We ran MS-PBEl on V₂NbMoC₃ in No. 160 and found that its DOS within ~0.2 eV of E_F is 0.565 states/eV per atom.
We ran r2SCAN on ZnAuSr₂ in No. 11 and found that its DOS within ~0.2 eV of E_F is 0.691 states/eV per atom.
When TiZr₂S₂Se₄ in No. 156 (-1% biaxial strain parallel to (0001)) is calculated with rVV10, the DOS within ~0.2 eV of E_F is 0.183 states/eV per atom, the total energy per atom referenced to zero strain is 1.904 meV/atom and the mean biaxial stress (tension positive) is -1.274 GPa.
When URb₂Br₆ in No. 225 is calculated with LDA+U (remark: doubtful), the DOS within ~0.2 eV of E_F is 0.916 states/eV per atom and the electron spin polarization in an energy window around E_F is 100 %.
We ran PBEsol on NiCuAl2 in P4/mmm and found that its DOS within ~0.2 eV of E_F is 0.234 states/eV per atom and its average Fermi velocity is 8.991 10⁵ m/s.
We ran PBEsol on Cr₂Ti₂HfN₅ in No. 160 (in the unit cell of HfTi₂Mo₂N₅) and found that its DOS within ~0.2 eV of E_F is 0.360 states/eV per atom, its electron spin polarization in an energy window around E_F is -14.17 % and its highest spin magnetic moment among all atomic sites is 2.219 μ_B.
We ran r2SCAN on C15 Fe₂La in No. 227 and found that its DOS within ~0.2 eV of E_F is 0.984 states/eV per atom, its electron spin polarization in an energy window around E_F is -56.90 %, its G_Hill is 24.26 GPa, its Young's modulus (Voigt–Reuss–Hill average) is 66.05 GPa, its C11 is 96.21 GPa and its C12 is 70.70 GPa.
When PtB (platinum monoboride) in No. 141 is calculated with r2SCAN-L, the DOS within ~0.2 eV of E_F is 0.452 states/eV per atom.
When Zr4Pd3Au in Pm is calculated with MS-PBEl, the DOS within ~0.2 eV of E_F is 0.931 states/eV per atom.
When PdBa₄ in No. 43 (in the unit cell of Ba₄Ni) is calculated with r2SCAN, the DOS within ~0.2 eV of E_F is 0.813 states/eV per atom.
We ran r2SCAN on Al₂Co₂Y in No. 139 and found that its DOS within ~0.2 eV of E_F is 0.801 states/eV per atom, its G_Hill is 39.43 GPa, its Young's modulus (Voigt–Reuss–Hill average) is 107.1 GPa, its C11 is 169.6 GPa, its C12 is 90.28 GPa and its C13 is 109.0 GPa.
When PtYP in No. 187 is calculated with vdW-DF2, the DOS within ~0.2 eV of E_F is 0.411 states/eV per atom, the average Fermi velocity is 4.404 10⁵ m/s, the G_Hill is 32.56 GPa, the Young's modulus (Voigt–Reuss–Hill average) is 88.56 GPa, the C11 is 177.7 GPa and the C12 is 131.4 GPa.
When Zr₂SiGe₃ in No. 5 (in the unit cell of Ti₂SiGe₃) is calculated with OFR2, the DOS within ~0.2 eV of E_F is 0.293 states/eV per atom.
We ran r2SCAN on PdCo₃Mn in No. 44 ((010)-plane biaxial strain: -3.6%, cell clamped out of plane) and found that its DOS within ~0.2 eV of E_F is 0.800 states/eV per atom, its electron spin polarization in an energy window around E_F is -42.20 % and its highest spin magnetic moment among all atomic sites is 3.021 μ_B.
We ran r2SCAN on CaPt2GeSi in P4/nmm and found that its DOS within ~0.2 eV of E_F is 0.418 states/eV per atom.
We ran HSE06 on PtHf₃ in No. 223 (in the unit cell of Ti₃Pt) and found that its DOS within ~0.2 eV of E_F is 0.582 states/eV per atom.